DFT results

According to PBE, KBiZr2O6 in Pmm2 (+2.4% uniaxial strain along [010]) has a volume of 15.0 Å³ per atom.

According to HSE06@PBE, NbAlC2 in P6_3mc has a calculated smallest direct gap of 1.966 eV.

At the PBE level, Al2Nb3Ti3C4 in P-3m1 ((10-10) plane strained biaxially by +1.5%) shows a lattice constant c of 19.20 Å, a density of 5.393 g/cm³, a mean distance to the nearest neighbour of 2.274 Å, a shortest distance from Nb to its first shell of neighbours of 2.164 Å, a longest distance from Nb to its first shell of neighbours of 2.250 Å and a strain normal to the (10-10) plane of -0.712 %.

At the SevenNet-l3i5 (machine-learned potential) level, Ni3Co3Pt2 in P4mm shows a shear modulus (Hill average) of 92.52 GPa, a Young's modulus (Hill average) of 245.9 GPa, an elastic constant C11 of 319.6 GPa, an elastic constant C12 of 211.1 GPa, an elastic constant C13 of 200.6 GPa and an elastic constant C33 of 298.5 GPa.

At the SevenNet-l3i5+D3(BJ) (machine-learned potential) level, Ga3InSe4 in P3m1 shows a bulk modulus of 31 GPa.

According to PBE, CdMgSSe in Pmm2 has an energy of formation of -0.97 eV per atom.

According to LDA, ZnSiN2 in P-6m2 (constrained to the ZnGeN2 lattice) (remark: doubtful: it relaxed to a cell whose proportions differ from the given one's by over 8%) has a density of states within about 0.2 eV of the Fermi level of 0.389 states/eV per atom.

At the HSE06@PBE level, GeBi4Te7 in P-3m1 shows a calculated band gap of 0.66 eV. As measured, it has a band gap of 0.21 eV (electrical resistivity).

At the HSE06 level, AlInScN3 in P3m1 shows a calculated smallest direct gap of 2.966 eV.

According to PW91, Ta2O5 in Pmmn ((100) plane strained biaxially by +1.5%) (remark: doubtful) has a mean electron mass of 0.47 electron masses.

According to PBEsol, Sr2RuSnO6 in P4/mbm has a volume of 12.5 Å³ per atom.

According to PBE, Al2GaScO6 in R3 (remark: doubtful) has a hole mass (harmonic mean over directions) of 1.099 m_e.